DFT results

A Zn atom (bonded to 4 O at 1.91 to 2.24 Å) in amorphous In-Ga-Zn oxide (In:Ga:Zn = 2:1:3) (defect-free, quenched sample 7) was studied in r2SCAN (remark: such values missed their lab check; a learned potential made the glass), where its C_Q(⁶⁷Zn) equals 32.8 MHz and its η (EFG) equals 0.44.